Calculated properties

Ta substituting for Al at the Σ3 (111)[1-10] symmetric tilt grain boundary in CsCl-type RuAl, 1.62 solute atoms per nm² / GGA-PBEsol (remark: not checked against measurements; the solute's site lies off the boundary plane) / energy of segregation from the same kind of site in bulk RuAl to the most stable site (negative if bound): 0.56 eV